Zn5Se4Te [I-4m2]; GGA-PBEsol; lattice constant a 4.052 Å; lattice constant c 28.51 Å; density 5.465 g/cm³; mean distance to the nearest neighbour 2.465 Å; shortest distance between two atoms 2.451 Å
Au2InSb [P21/m], (100) surface, 11.2 Å film; PBE+D3(BJ); work function 4.51 eV
gallium antimonide GaSb, (110) slab, slab thickness = 17.3 Å; GGA-PBEsol; mean distance to the nearest neighbour 2.640 Å; distance between the film's outermost nuclei 15.69 Å; shortest distance between two atoms 2.622 Å
yttrium scandium nitride YSc2N3 [C2/m]; PET-OMat-S (machine-learned potential); volume 12.6 Å³ per atom
hafnium titanium iridium silicide HfTiIr2Si4 [Pm], neutral Si monovacancy (V_Si) (site 3 of 4), calculated in a cell of 32 atoms; GGA-PBEsol; density of states within about 0.4 eV of the Fermi level 0.518 states/eV per atom
intermetallic CoPt (11-20) surface [R-3m], slab thickness = 8.0 Å; r²SCAN (remark: doubtful: it includes the strain energy of another functional's geometry); surface energy 2.08 J/m²
SnSi2Ge3 (010) surface [Imm2], hydrogen-terminated film, 6.1 Å thick; GGA-PBEsol; surface energy relative to the bulk and H2 molecules 0.265 J/m²
thortveitite-type V2Cd2O7 (110) surface, slab thickness = 16.6 Å; PBE0; ionization energy 8.57 eV
Hg2Cd3Se2Te3 [R3m]; GGA-PBEsol; shear modulus (Hill average) 13.78 GPa; Young's modulus (Hill average) 37.48 GPa; elastic constant C11 67.75 GPa; elastic constant C12 36.15 GPa; elastic constant C13 30.88 GPa
tin germanide Sn3Ge [P3m1]; DFT-LDA (remark: doubtful: it includes the strain energy of another functional's geometry); formation energy 0.07 eV per atom
Ga2Al3P2As3 [Imm2], (100) surface, 5.9 Å film; GGA-PBEsol; surface energy 0.88 J/m²
NbTaAsP [Imm2]; MACE-MPA-0 (machine-learned potential); volume 16.5 Å³ per atom